First-principles data

4H-SiC [P63mc], Co on Si's site, 4H polytype, charge -1, spin 2, on the hexagonal site of Si, about Cs symmetry, nucleus: C with 3 Si at 1.84 to 1.86 Å and 1 Co at 1.98 Å, 1.98 Å from the atom with the most spin, mean of 3 alike | hybrid DFT (HSE06) (remark: the ground state is unsure) | smallest-magnitude principal component of the carbon-13 HFC tensor 4.44 MHz | ¹³C hyperfine principal value A2 (intermediate in magnitude) 4.93 MHz | principal ¹³C hyperfine coupling constant of largest magnitude 16.9 MHz | core-polarization contribution to the ¹³C isotropic hyperfine coupling constant -4.57 MHz